Within HSE06, rhombohedral bismuth ferrite (space group No. 161) (-1% biaxial strain parallel to (11-20)) is found to have a lattice constant a of 5.546 Å, a lattice constant c of 13.84 Å, a density of 8.387 g/cm³, a mean distance to the nearest neighbour of 2.002 Å, a shortest distance from Bi to its first shell of neighbours of 2.237 Å and a longest distance from Bi to its first shell of neighbours of 2.543 Å. Measurements on unstrained BiFeO3 (trigonal, R3c) find a = 5.588, c = 13.867 Å. Measurements on unstrained BiFeO3 (perovskite, R3c) find a density of 8.331 g/cm³ (from unit-cell volume).